Simulation summary

formula	case	method	remark	out-of-plane IR intensity per cell [km/mol]
otherwise H-covered Si(001)-2×1	band of the umbrella of GeH3 bonded to Ge (2 modes per cell) at the reacting site after the step Ge2H6(g) → GeH3* + GeH3* (at neighbouring atoms of two dimers in one row (bare Ge and bare Ge)), 2.4 nm² cell	r2SCAN+rVV10	not checked against measurements; this method's intensities are noisy on Si and Ge, and weak ones by twofold or more; the product may have lower forms	180
α-cristobalite SiO2(101) with 4.9 single silanols per nm²	band of the rock of CH2 bonded to two C (mixed with the rock of CH3 bonded to C; one mode per cell) at the reacting site after the step O-H* + Ru(EtCp)(dmpd) → O-Ru(EtCp)* + Hdmpd (dmpd = 2,4-dimethylpentadienyl), 1.6 nm² cell	GGA-PBEsol	not checked against measurements; the product may have lower forms	5.2
pristine (0001) face of beta-Si3N4	band of the rock of CH3 bonded to N (mixed with the rock of CH3 bonded to C; the 3rd highest in wavenumber of 3 such; 3 modes per cell) at the reacting site after the step Hf(NEtMe)4 → Hf(NEtMe)3* + NEtMe*, 1.5 nm² cell	GGA-PBEsol	not checked against measurements; the product may have lower forms	1.1
hydroxylated (-111)-oriented monoclinic HfO2 surface with 2.3 × 10¹⁴ terminal and 2.3 × 10¹⁴ bridging OH per cm²	band of the bend of CH bonded to two C (mixed with the bend of NH bonded to C and Hf; C-C stretch of CH bonded to two C; the 3rd highest in wavenumber of 9 such; one mode per cell) at the reacting site after the step OH* + aniline → NHPh* + H2O, 1.3 nm² cell	r2SCAN+rVV10	not checked against measurements; the product may have lower forms	5.6